V_O near the a-SiO₂/a-InGaZnO₄ interface (6.3 Å into the amorphous InGaZnO4 from interface 2, total charge +2, reaction: H in the O vacancy + H on a nearby anion → the vacancy + H2) was studied in HISS + transition-state theory with a kT/h prefactor (remark: one path at one site in one model; the reactants have a lower arrangement; not checked against measurements), where its log10(k_f/s⁻¹) with zero-point energy correction at 125 °C equals 4.8 and its log10(k_f/s⁻¹) with zero-point energy correction at 400 °C equals 8.4.
Within r2SCAN+rVV10 + transition-state theory with a kT/h prefactor, a Si dangling bond with two C back-bonds and one N back-bond near the nitridated SiO2/4H-SiC(11-20) interface (0.6 Å into the 4H-SiC from interface 1, total charge 0, reaction: Si• + H2O → Si-OH + H) (remark: one path at one site in one model; an end point may not be fully relaxed; more than one step, with one saddle converged; not checked against measurements) is found to have a log10(k_f/s⁻¹) with zero-point energy correction at 125 °C of 4.8 and a log10(k_f/s⁻¹) with zero-point energy correction at 400 °C of 8.3.
Within HSE06 + transition-state theory with a kT/h prefactor, a regular Si-Si bond near the interface of SiO2 on Si0.75Ge0.25(001) strained to Si (1.6 Å into the Si0.75Ge0.25 from interface 1, total charge 0, reaction: Si-Si + HF → Si-F + H-Si) (remark: one path at one site in one model; not checked against measurements) is found to have a log10(k_f/s⁻¹) with zero-point energy correction at 125 °C of -12.4 and a log10(k_f/s⁻¹) with zero-point energy correction at 400 °C of -1.9.